First-principles data

When a Nb dopant on a Ta site (site 1 of 2) in AlTa₃B₈ [P6/mmm] (1-in-12 replacement) is calculated with PET-OMat-S (machine-learned potential), the ΔE_sub is -0.17 eV.
When the (111) surface of C [Fd-3m] (10.3 Å film, hydrogen-capped) is calculated with HSE06, the theoretical lowest direct bandgap is 3.444 eV. As measured, bulk C (diamond, Fd-3m) has a smallest direct gap of 7.2 eV (298 K).
When Ti6AlSnC2 [Fm-3m] is calculated with GGA-PBEsol, the isotropic aggregate VP is 7.219 km/s, the transverse sound velocity vt of the polycrystalline aggregate is 3.965 km/s and the elastic-constant Debye temperature TD is 539.8 K.
When a neutral Nb-on-Hf antisite (site 2 of 3) in Hf3Ta4NbC8 [Cm] (48-atom cell, from the pure elements) is calculated with r²SCAN, the ΔEf is 0.97 eV.